First-principles data

With DFT (r2SCAN), we obtain for a neutral Co vacancy (site 3 of 5) in FeCo14Ge [P4/mmm] (32-atom cell) a mean outward shift of the defect site's first shell of neighbours of -0.035 Å and a largest shift of a host atom of 0.040 Å. Calculations on Ge_Si in tetragonal MgLaRhSi₂ [I4̄m2] (1 of 10 replaced) with DFT (PBEsol) yield a substitution energy of 0.03 eV. Calculations on tetragonal SrMgZn (100) [P4/nmm] (d_slab = 9.0 Å) with N12 (remark: doubtful: it includes the strain energy of another functional's geometry) yield a surface energy of 0.72 J/m2. With DFT (r2SCAN), we obtain for a thin film exposing the (110) face of Sc₄RhGa₃ (about 9 Å thick, with tin in place of the outermost gallium) a density of states within about 0.2 eV of the Fermi level of 0.785 states/eV per atom. Calculations on monoclinic KAgF₅ (100) [C2/m] (d_slab = 12.7 Å) with r2SCAN+D3(BJ) yield a surface energy of 0.23 J/m2. Calculations on Mo_W in tetragonal NbWCr₂ [P4/mmm] (1 of 8 replaced) with SevenNet-l3i5 (machine-learned potential) yield a substitution energy of 0.03 eV. With DFT-LDA, we obtain for orthorhombic Ag₄Cu (100) [Cmcm] (d_slab = 5.9 Å) a work function of 4.53 eV. Calculations on Zn_In in monoclinic Ca₅In₂ [C2/c] (1 of 8 replaced) with vdW-DF3-opt1 (remark: doubtful: it includes the strain energy of another functional's geometry) yield a substitution energy of 1.04 eV. Calculations on orthorhombic LaPtAl (001) [Pnma] (d_slab = 11.7 Å) with DFT (r2SCAN) yield a density of states within about 0.2 eV of the Fermi level of 0.708 states/eV per atom. Calculations on Ti3Mo13 [Amm2] with optB88-vdW yield a density of states within about 0.4 eV of the Fermi level of 0.625 states/eV per atom. Calculations on orthorhombic CaMoO₃ with DFT (PBEsol) yield a density of states within about 0.4 eV of the Fermi level of 0.503 states/eV per atom. Calculations on tetragonal GaSn₂Sb [I4̄2d] with DFT (r2SCAN) yield a volume of 32.3 Å³/atom. With HSE12s, we obtain for neutral Ta_Al in tetragonal Ta₂WAl [P4/mmm] (simulation box of 32 atoms) a density of states within about 0.4 eV of the Fermi level of 0.449 states/eV per atom. With rev-vdW-DF2, we obtain for P substituting for Ge (next to 4 Si) in Sn2Si5C4Ge3 [Cm] (16.7% P) a density of states within about 0.4 eV of the Fermi level of 0.201 states/eV per atom. Calculations on a (010) film of Mn3Fe2Co (about 8 Å thick (on the ordered crystal's own axes), with Cr for the outermost Mn) with DFT (PBEsol) (remark: doubtful: the cells may be in different spin or electronic states, so their differences needn't come from the stated change) yield a net magnetic moment of 1.19 μB/atom. Calculations on orthorhombic AuCu₄ (010) [Immm] (d_slab = 5.3 Å) with hybrid DFT (HSE06) (remark: doubtful) yield a work function of 4.32 eV.